Calculated properties

1. UCdO4 [R-3m], Ga substituting for Cd, 1 in 4: mBEEF net spin moment of the cell 1.001 μB, largest spin moment on one atom 0.307 μB